DFT results

Within LAK, Ti₂V₂Pt (space group I4/mmm) is found to have a formation energy from the elements of -0.48 eV per atom.